atomic H adsorbate on Si-terminated tetragonal MoSi2(112) with a preadsorbed (CH3)3CN density of 2.4 per nm², surface cell area 1.65 nm² / r2SCAN+rVV10//rev-vdW-DF2 (remark: the same calculation in rev-vdW-DF2 missed its lab check on clean surfaces) / formation energy E_f with respect to gaseous H2: -0.72 eV
clean GaN(10-10) surface, reaction GeH4(g) → GeH3* + H* (dissociative adsorption; GeH3 goes to the N atom and H to the Ga atom) at two top atoms that face each other across a trough (bare Ga and bare N), 1.32 nm² surface cell / transition-state theory on HSE06-D3(BJ)//r2SCAN+rVV10 (remark: r2SCAN+rVV10 missed its lab check on barriers) / log10 of the reaction rate per free site in s⁻¹ from the gas at 1 Torr and 700 °C: 3.8 / log10 of the reaction rate per free site in s⁻¹ from the gas at 1 Torr and 900 °C: 3.7 / log10 of the reaction rate per free site in s⁻¹ from the gas at 1 Torr and 1100 °C: 3.6 / log k (base 10, s⁻¹) referenced to the adsorbed state, T = 700 °C: 10.5 / log k (base 10, s⁻¹) referenced to the adsorbed state, T = 900 °C: 10.7 / log k (base 10, s⁻¹) referenced to the adsorbed state, T = 1100 °C: 10.9
α-cristobalite SiO2(101) with an F coverage of 4.9 nm⁻², ligand transfer F* + SnCl4 → Cl* + SnFCl3, which hands Cl to a top Si atom (originally bonded to 3 O and 1 F), 1.63 nm² surface cell / transition-state theory on HSE06-D3(BJ)//r2SCAN+rVV10 (remark: r2SCAN+rVV10 missed its lab check on barriers) / log10 of the reaction rate per free site (s⁻¹) from the gas at 1 Torr and 150 °C: -14.5 / log10 of the reaction rate per free site (s⁻¹) from the gas at 1 Torr and 250 °C: -11.7 / log10 of the reaction rate per free site (s⁻¹) from the gas at 1 Torr and 350 °C: -9.7 / common logarithm of the elementary-step rate constant in s⁻¹ at 150 °C, referenced to the adsorbed state: -7.8 / common logarithm of the elementary-step rate constant in s⁻¹ at 250 °C, referenced to the adsorbed state: -4.2 / common logarithm of the elementary-step rate constant in s⁻¹ at 350 °C, referenced to the adsorbed state: -1.7
m-hafnium oxide, substitutional strontium impurity at the hafnium site next to a substitutional niobium impurity at the hafnium site, lowest-energy configuration for each charge state / hybrid DFT (HSE06) (remark: the pair may not be bound; the supercell may bias an open shell's anisotropy; not checked against measurements) / formation energy change ΔE_form at the VBM for defect charge -3 and a -1.5% hydrostatic change in cell volume: 344 meV / formation energy change ΔE_form at the VBM for defect charge -3 and a +1.5% hydrostatic change in cell volume: -314 meV / formation enthalpy change of the defect in charge state -3 with -2% equibiaxial strain in the (001) plane, Fermi energy at the valence-band edge: 803 meV / formation enthalpy change of the defect in charge state -3 with +2% equibiaxial strain in the (001) plane, Fermi energy at the valence-band edge: -728 meV / formation energy relative to the unstrained crystal at -1% strain under [100] uniaxial stress, charge -3, Fermi energy at the valence band edge: 209 meV / formation energy relative to the unstrained crystal at +1% strain under [100] uniaxial stress, charge -3, Fermi energy at the valence band edge: -214 meV
amorphous In-Ga-Zn oxide (In:Ga:Zn = 5:1:6), 90 O atoms, defect-free, quenched sample 7 / DFT (r2SCAN) (remark: not checked against measurements; a learned potential made the glass) / initial-state σ(ΔEB) of O 1s across atoms: 0.32 eV / minimum initial-state O 1s binding energy shift relative to the mean: -0.66 eV / highest initial-state O 1s binding energy minus the mean for the same atoms: 0.75 eV
a-Al2O3/a-SiO2 stack, Al atom (bonded to 3 O at 1.74 to 1.82 Å and 2 Al at 2.54 to 2.84 Å; 1.5 Å from the defect's centre; 4.3 Å into the amorphous Al2O3 from the interface) at an O vacancy (charge 0; 3.7 Å into the amorphous Al2O3 from the interface) in a stack / HSE06 ΔSCF (remark: atoms' shifts narrowly missed their lab check; one small model of the interface; the frozen core made Al's shifts 12% off in test molecules) / Al 2p BE shift vs. the same atom without the defect: -0.61 eV
alpha-alumina (R-3c), interstitial copper atom, total magnetic moment 2 μB for q = +3 and 1 μB for q = +2 / hybrid DFT (HSE06) / (+3/+2) charge transition level above the VBM: 0.79 eV / (+3/+2) charge transition level below the CBM: 7.32 eV
free-standing (100) slab of polar orthorhombic (Pca21) HfO2 with 6 cation layers, polarization axis c, 1×2 in-plane supercell, no surface passivation, 2 Hf replaced by Dy plus 1 O vacancy per 51 Å², substitution in the cation layer nearest the surface / r2SCAN+rVV10 (remark: not checked against measurements; the doped film is only metastable) / mean bond-vector displacement upon doping in cation plane 1 from the face nearest the dopants: 0.55 angstrom / mean bond-vector displacement upon doping in cation plane 2 from the face nearest the dopants: 0.15 angstrom / mean bond-vector displacement upon doping in cation plane 3 from the face nearest the dopants: 0.04 angstrom / mean bond-vector displacement upon doping in cation plane 4 from the face nearest the dopants: 0.01 angstrom / mean bond-vector displacement upon doping in cation plane 5 from the face nearest the dopants: 0.01 angstrom / mean bond-vector displacement upon doping in cation plane 6 from the face nearest the dopants: 0.01 angstrom
(111)-oriented polar orthorhombic HfO2 (space group Pca2_1) between short-circuited (0001)-oriented ruthenium electrodes, 6 cation planes thick, hcp Ru strained to fit the film, abrupt single-domain model, polarization counted from cubic fluorite, with 1/2 F added for each outermost cation at its top interface, polarized away from the top interface / LDA on r2SCAN+rVV10 geometries (remark: the same calculation in HSE06 missed its lab check) / electron barrier height for polarization directed away from the interface: 2.20 eV / electron SBH at the interface on the head side of the polarization vector: 1.97 eV / Φp (P pointing away from the interface): 2.07 eV / Φp (P pointing toward the interface): 2.30 eV
product complex of the gas-phase silylation NbCp(CO)4 + SiH4 → Nb(SiH3)(CO)4 + CpH, spin singlet / r2SCAN-D4//ωB97X-D3(BJ) (remark: not checked against measurements) / H_rel (298 K, separated reactants as zero): 109.1 kJ/mol
amorphous multicomponent oxide with In, Ga and Zn cations in a mole ratio of 1:4:1, O atom (bonded to 1 In and 2 Ga; 3.00 Å from the defect) at interstitial H (charge -1; as a hydroxyl; nearest metals Ga at 2.4 Å, Ga at 2.5 Å, Ga at 2.6 Å, Ga at 3.0 Å and In at 3.1 Å) / DFT (r2SCAN) (remark: not checked against measurements; a learned potential made the glass; metals trap two of the electrons, and in HSE06 such forms are almost never as stable as charge +1; without the cell's charged background, about 0.2 eV higher per unit of positive charge; with the core hole its sign may differ) / ΔEB(O 1s, initial state) with respect to the pristine-film O average: -0.14 eV / initial-state contribution to the O 1s binding energy shift, referenced to the same atom with no defect present: 0.28 eV
bare Au(111), ordered monolayer of the amine C12H27N (R-NH2 → RNH2*, R = dodecyl), 5.49 molecules per nm², 2 per cell / rev-vdW-DF2 (remark: not checked against measurements; without the herringbone reconstruction; not every molecule is bonded to the surface) / grafting energy per molecule from the vapour onto the ungrafted surface (favourable when negative): -1.56 eV / energy change per unit area on reaction of the gas with the uncoated surface (negative if energy is released): -8.6 eV/nm²
reaction Al(CH3CH(CH2)CH3)3* → Al(CH3CH(CH2)CH3)2* + CH3CH(CH2)CH3* on Al/Cu-terminated θ-CuAl2(101) / rev-vdW-DF2 (remark: this method missed its lab check) / activation energy from the adsorbed reactant: 0.06 eV / transition-state energy referenced to the vapor-phase reactant: -1.07 eV
zinc-blende gallium phosphide, interstitial hydrogen atom next to a substitutional tellurium impurity at the phosphorus site, charge 0, C3v symmetry, local vibrational mode: the 2nd highest of 2, a bend or wag of H across its bond to Ga, 2-fold degenerate / PBEsol at r2SCAN's lattice (remark: the cell may be too small) / vibrational wavenumber in the harmonic approximation using a cell with 64 sites and a single k point: 806 cm⁻¹
amorphous InGaZnO4 (cooled at 3 K/ps), O atom (neighbours Ga at 1.90 Å (which has 4 O), Zn at 1.95 Å (4 O), In at 2.18 Å (5 O), In at 2.36 Å (6 O); 2.63 Å from the defect) at an O vacancy (charge 0; the missing O was bonded to 1 In, 1 Ga and 2 Zn; nearest metals Ga at 1.5 Å, Zn at 1.5 Å, In at 2.2 Å, Zn at 2.5 Å and Zn at 3.6 Å) / r2SCAN with half a core hole (remark: such values missed their lab check; a learned potential made the glass) / shift in the O K-edge absorption threshold with respect to the same atom without the defect: -0.46 eV / defect-induced shift of the same atom's O K-edge absorption centroid: -0.24 eV
Ga2O3 in the amorphous phase, O atom (bonded to 3 Ga; 3.19 Å from the defect) at an O vacancy with one H 2.3 Å away (charge -1; as H on metal; the missing O was bonded to 3 Ga; the metals nearest to the vacant site are Ga at 1.0 Å, Ga at 1.7 Å, Ga at 3.0 Å, Ga at 3.5 Å and Ga at 3.6 Å) / DFT (r2SCAN) (remark: such values missed their lab check; a learned potential made the glass; metals trap two of the electrons; includes a lasting rearrangement of the glass) / ¹⁷O C_Q: 6.00 MHz / ηQ: 0.17
Sc in place of one Ru atom 2.3 Å below the stepped Ru(10-15) surface / RPBE on rescaled rev-vdW-DF2 geometries (remark: the same calculation in rev-vdW-DF2 missed its lab check on pure metals) / formation energy of substitutional Sc on the Ru site (referenced to the elemental solids): -0.62 eV / segregation energy E_seg with respect to the same type of site at a depth of 3.9 Å (negative if this site is favoured): -0.18 eV
pristine Cu2O(111) after adsorption of 7.3 HCl/nm², 1.24 nm² surface cell / r2SCAN+rVV10 (remark: a rebuilt layer, which a real surface needn't reach) / energy of the highest occupied electronic state in the slab's upper half, with the vacuum level at zero: -5.38 eV / lowest unoccupied state in the upper half of the slab, referenced to the vacuum level: -4.01 eV
(001)-oriented polar orthorhombic Hf0.5Zr0.5O2 (space group Pca2_1) between short-circuited (110)-oriented molybdenum electrodes, 8 cation planes thick, ordered alloy, bcc Mo strained to fit the film, abrupt single-domain model, polarization counted from cubic fluorite, with Mg in place of all the outermost cations and 1 O removed for each outermost cation at its top interface, polarized away from the top interface / LDA on r2SCAN+rVV10 geometries (remark: the same calculation in HSE06 missed its lab check; the film became distorted at an interface) / electron barrier height for polarization directed away from the interface: 2.14 eV / electron SBH at the interface on the head side of the polarization vector: 1.09 eV / Φp (P pointing away from the interface): 1.85 eV / Φp (P pointing toward the interface): 2.90 eV
zinc-blende SiGe (F-43m), P on Si's site next to a vacancy of Si, an ordered alloy, net spin 1 μB at charge 0 and 2 μB at charge -1 / HISS (remark: the spin is unsure; the same atoms are lower as another defect; such values missed their lab check) / lattice relaxation energy in charge state 0, starting from the relaxed structure of charge state -1: 0.18 eV / Huang–Rhys factor S for relaxation in charge state 0 from the geometry of charge state -1: 13 / effective phonon energy at charge 0, 0/-1 configuration coordinate: 14 meV / lattice relaxation energy in charge state -1, starting from the relaxed structure of charge state 0: 0.18 eV / Huang–Rhys factor S for relaxation in charge state -1 from the geometry of charge state 0: 12 / effective phonon energy at charge -1, 0/-1 configuration coordinate: 15 meV
bixbyite In2O3 (Ia-3), Ga on In's site next to N on O's site, charge 0, spin 1/2, on the In site with 6 O at a mean 2.19 Å, about C1 symmetry, nucleus: Ga with 4 O at 1.97 to 2.25 Å and 1 N at 2.00 Å, part of the defect, 2.0 Å from the atom with the most spin / DD-PBE0 on HSE06 geometries / ⁶⁹Ga quadrupole coupling constant: -18.8 MHz / net spin within the atom's Voronoi cell: -0.009 electrons
reaction Zr(MeCp)2* + H* → Zr(MeCp)* + MeCpH* on Si-terminated ZrSi2(021) (axes c < a < b), MeCpH: 1-methylcyclopentadiene / rev-vdW-DF2 (remark: this method puts whole depositions too far uphill) / reaction energy at infinite separation of the adsorbed species: -0.19 eV
an extra Rh atom in amorphous Si4O5N2, charge +1, Fermi level at mid-gap, mean over cells' lowest sites / HSE06 on r2SCAN geometries (remark: not checked against measurements; a learned potential made the glass) / E_sol (ref. free Rh atom): -2.14 eV
a-InGaO (In:Ga = 1:1), Ga atom (with a share of the trapped electrons; neighbours O at 1.90, 1.90 and 2.00 Å; nearest metal Ga at 2.55 Å; 1.46 Å from the defect) at an O vacancy (charge 0; the missing O was bonded to 1 In and 2 Ga; nearest metals Ga at 1.5 Å, Ga at 1.7 Å, In at 2.3 Å, In at 3.5 Å and In at 3.6 Å) / DFT (r2SCAN) (remark: such values missed their lab check; a learned potential made the glass; the sign means little, as η is near 1) / C_Q(⁷¹Ga): 25.3 MHz / ηQ: 0.93
wurtzite ZnO (P63mc), Ag on Zn's site next to Sn on Zn's site, charge +2, spin 1/2, about C1 symmetry, nucleus: Zn with 4 O at 1.94 to 2.00 Å, 3.05 Å from the atom with the most spin / hybrid DFT (HSE06) (remark: the sign means little, as η is near 1) / ⁶⁷Zn quadrupolar coupling constant CQ: -7.22 MHz / quadrupolar asymmetry parameter ηQ: 0.93
(111) superlattice composed of the perovskites CaTiO3 and CaHfO3, period of 1 + 1 cation planes, relaxed to zero stress, P21/c, pseudocubic frame with a ≤ b ≤ c / DFT-PBEsol (remark: the same calculation in PBEsol on the r2SCAN+rVV10 structure missed its lab check) / aa component of the electronic dielectric tensor: 5.20 / ε∞ along b: 5.25 / high-frequency dielectric constant along c: 5.25
pristine Mo(110) slab, band of the antisymmetric Si-C stretch of CH3 bonded to Mo and Si (one mode per cell) at the reacting site before the step F* + SiMe3* → SiMe3F (earlier: SiMe3F dissociates at its bond to F), cell area 1.1 nm² / rev-vdW-DF2 / bond length averaged over the stretching bonds: 1.929 angstrom
polar o-phase ZrO2 (Pca21, No. 29) with anion-site fractions of 1.56% N and 1.56% Cl, σ = 0, Zr32O62NCl supercell / DFT-PBEsol / ⟨ε^S⟩, static relative permittivity: 26.7 / static dielectric constant for E ∥ a (long axis), clamped cell: 23.1 / clamped static relative permittivity along b: 28.9 / polar-axis (c) static dielectric constant, strain-clamped: 28.2
4H-silicon carbide, interstitial fluorine atom next to a substitutional phosphorus impurity at the silicon site, 4H polytype, charge +1, spin 1/2, on the quasi-cubic site of Si, about C1 symmetry, nucleus: C with 1 P at 1.80 Å and 3 Si at 1.89 to 1.93 Å, 2.65 Å from the atom with the most spin / hybrid DFT (HSE06) (remark: this charge is never the stable one) / ¹³C hyperfine A-tensor eigenvalue closest to zero: 12.6 MHz / principal ¹³C hyperfine coupling constant of intermediate magnitude: 12.8 MHz / principal ¹³C hyperfine coupling constant of largest magnitude: 21.3 MHz / core-polarization contribution to the ¹³C isotropic hyperfine coupling constant: -2.17 MHz
Si-O bond cleavage in SiF-O by aqueous H3PO4, at a vertex of the Si6O9 prism on the lateral edge between its two triangles, other vertices bearing H (SiO2 cluster model), 3 additional explicit water molecules, 1 M etchant, associative mechanism / LC-ωPBE-D3(BJ)/SMD//B3LYP-D4 (remark: this method missed its lab check; the vibrations don't confirm a saddle) / overall free-energy barrier ΔG‡ (25 °C, largest climb from the reactants or any earlier minimum): 65.0 kJ/mol / lg(k/s⁻¹) per bond from Eyring theory at 25 °C and c(etchant) = 1 mol/L: 1.4
amorphous In-Ga-Zn oxide (In:Ga:Zn = 3:1:1), Ga atom (with a share of the trapped electrons; neighbours O at 1.86, 1.93 and 1.93 Å; nearest metal Ga at 2.45 Å; 2.62 Å from the defect) at interstitial H (charge -1; as a hydroxyl; nearest metals Zn at 2.5 Å, In at 2.6 Å, In at 2.6 Å, Ga at 2.6 Å and In at 2.9 Å) / LAK on r2SCAN geometries (remark: such values missed their lab check; a learned potential made the glass; metals trap two of the electrons, and in HSE06 such forms are almost never as stable as charge +1; includes a lasting rearrangement of the glass) / C_Q(⁷¹Ga): -35.3 MHz / ηQ: 0.31
a-InGaO (In:Ga = 2:1), In atom (bonded to 6 O; 3.60 Å from the defect) at an O vacancy with one H 4.3 Å away (charge -1; as H on metal; the missing O was bonded to 2 In and 1 Ga; the metals nearest to the vacant site are In at 1.8 Å, In at 2.0 Å, In at 2.2 Å, In at 2.3 Å and In at 3.8 Å) / DFT (r2SCAN) (remark: not checked against measurements; a learned potential made the glass; it may ionize in a larger cell; metals trap two of the electrons, and in HSE06 such forms are almost never as stable as charge +1; without the cell's charged background, about 0.2 eV higher per unit of positive charge; with the core hole its sign may differ) / ΔEB(In 1s, initial state) with respect to the pristine-film In average: -0.65 eV / initial-state contribution to the In 1s binding energy shift, referenced to the same atom with no defect present: -0.12 eV